| crystal | case | method | remark | result |
|---|---|---|---|---|
| gas-phase reaction Al(iPr)Cl2 → AlCl2 + iPr | - | ωB97M-V//PBE0-D3(BJ) | not checked against measurements | BDE at 298 K 313.7 kJ/mol; Gibbs energy change on reaction at 298 K and 1 bar 260 kJ/mol; Gibbs energy change on reaction at 500 K and 1 bar 223 kJ/mol; Gibbs energy change on reaction at 700 K and 1 bar 186 kJ/mol |
| slab of Si(110) whose top-layer atoms are each capped with one H | etch step (*Si)(*SiH)2SiH + HF(g) → (*Si)(*SiH)SiHF + *SiH2 (HF breaking the Si-Si chain bond), 1.25 nm² cell | HSE06-D3(BJ)//r2SCAN+rVV10 with a ωB97M-V cluster correction | not checked against measurements | binding energy of the reactant to the surface (negative if bound) -0.13 eV; product energy relative to the separated reactants -0.31 eV |
| (CH3)3CN/Al3Ta(110) adlayer system with Al termination | 1.86 nm² cell | rev-vdW-DF2 | not checked against measurements; the surface itself rearranges; at best metastable in rev-vdW-DF2; lies above a mixture of thinner and denser layers in rev-vdW-DF2; may be far too high, as forms that rebuild the surface were set aside | coverage-dependent average formation energy per adsorbate, θ = 4.8 nm⁻², relative to CH4, NH3 and H2 in the gas phase 3.31 eV |
| bare Ru(0001) | reaction HfCp(NMe2)3 → Hf(C5H5)(NMe2)2* + NMe2* (HfCp(NMe2)3 = (cyclopentadienyl)tris(dimethylamido)hafnium) at a full inhibitor layer of iodoethane (bound by EtI → C2H4* + I* + ½ H2; 2.5 per nm²), 1.57 nm² cell | rev-vdW-DF2//r2SCAN+rVV10 | not checked against measurements; from a constrained structure, not a true saddle; the inhibitors move aside, over an unknown barrier | transition-state energy referenced to the reactants at infinite separation 1.99 eV; ETS − EIS, with the adsorbed state as initial state (IS) 2.73 eV; transition-state energy difference between the inhibited and uninhibited surfaces (inhibited − uninhibited, each at its best site) 3.76 eV |